First-principles data

- (001)-oriented monoclinic CaCl12Hg3Pb surface in No. 5: r2SCAN+rVV10 semilocal ionisation energy 7.89 eV, semilocal electron affinity 6.18 eV